ZnMn4Fe3N8 (P-4m2, #115), double counting: fixed, bands: r2scan, kelvin: 600, wavelength: 5000 by r²SCAN+DMFT at 600 K with no U on the anions and a fixed double counting -> Eg from paramagnetic DMFT optics 0.0 eV, DMFT reflectance at 5000 nm 81 %, α(5000 nm) from DMFT 23.3 per μm, DMFT optical conductivity integrated up to 0.5 eV, normalized to the band-structure value 103 %, α_sol (flat surface, DMFT) 37 %, light transmittance τv (metal film, thickness 10 nm, DMFT) 29 %
Mg4Ti3TaN8 (R-3m, #166), double counting: following, bands: r2scan, kelvin: 600, wavelength: 5000 by r²SCAN+DMFT at 600 K with no U on the anions -> Eg from paramagnetic DMFT optics 0.0 eV, DMFT reflectance at 5000 nm 92 %, α(5000 nm) from DMFT 27.5 per μm, DMFT optical conductivity integrated up to 0.5 eV, normalized to the band-structure value 96 %, α_sol (flat surface, DMFT) 72 %, light transmittance τv (metal film, thickness 10 nm, DMFT) 72 %
HfTi3N5 (Cmcm, #63), double counting: following, bands: r2scan, kelvin: 600, wavelength: 5000 by r²SCAN+DMFT at 600 K with no U on the anions -> Eg from paramagnetic DMFT optics 0.0 eV, DMFT reflectance at 5000 nm 84 %, α_sol (flat surface, DMFT) 67 %, light transmittance τv (metal film, thickness 10 nm, DMFT) 63 %
NaMn2Te3 (P-3m1, #164), double counting: following, bands: r2scan, kelvin: 600, wavelength: 5000 by r²SCAN+DMFT at 600 K with no U on the anions -> Eg from paramagnetic DMFT optics 0.0 eV, DMFT reflectance at 5000 nm 74 %, α(5000 nm) from DMFT 17.6 per μm, DMFT optical conductivity integrated up to 0.5 eV, normalized to the band-structure value 83 %, solar absorptivity of the planar metal surface from dynamical mean-field theory 73 %, light transmittance τv (metal film, thickness 10 nm, DMFT) 66 %